Simulation summary

At the HSE06 level, In2Al2NSb3 (space group P3m1) shows a bulk modulus of 58 GPa.